DFT results

PdSn4 (Ccce)
functional: PW91
computed bandgap energy: 0.00 eV

InAl3N4 (P3m1), P = 2 GPa
functional: DFT-PBEsol
computed bandgap energy: 1.42 eV

Al7N2P3As2 (Cm)
functional: WC
computed bandgap energy: 0.82 eV

TiTa (Cmmm)
functional: PET-OMAD-S (machine-learned potential)
structural energy difference relative to the P-6m2 form: -65.54 meV/atom

MgCdZn2S4 (P3m1)
functional: SevenNet-l3i5 (machine-learned potential)
volume: 22.4 Å³ per atom

TaNb3AsP3 (Cm), under biaxial strain of +3% in the (001) plane
functional: CHGNet 0.3.0 (machine-learned potential)
strain energy: 11.73 meV/atom
mean in-plane stress (negative in compression): 4.043 GPa

Ga4P3As (Amm2), on the lattice of Ga4P3Sb
functional: hybrid DFT (HSE06)
computed bandgap energy: 1.49 eV
experiment: GaP0.75As0.25 (alloy, F-43m): band gap = 2.12 eV (300 K, indirect, single-crystal epitaxial film, optical measurement)

Ru3Ni (Immm)
functional: DFT-PBEsol
mass per unit volume: 11.74 g cm⁻³
mean NN distance: 2.436 angstrom
lattice parameter along the a axis: 2.753 angstrom
lattice parameter b: 4.241 angstrom
c-axis lattice parameter: 8.771 angstrom
mean Ni-site bond distance (CN = 14): 2.721 angstrom

WSO6 (P4/mmm)
functional: SCAN
density of states at the Fermi level: 0.528 states/eV per atom

Pb3GeSe4, two-dimensional crystal
functional: DFT-PBE
formation energy: -0.23 eV per atom

CuCo4AlSe8 (F-43m)
functional: DFT-PBEsol
volume: 17.7 Å³ per atom

calcite-type SrCO3, under uniaxial strain of -1.5% in the [1-100] direction
functional: SevenNet-l3i5+D3(BJ) (machine-learned potential)
strain energy: 0.594 meV/atom
uniaxial stress (tension positive): -0.852 GPa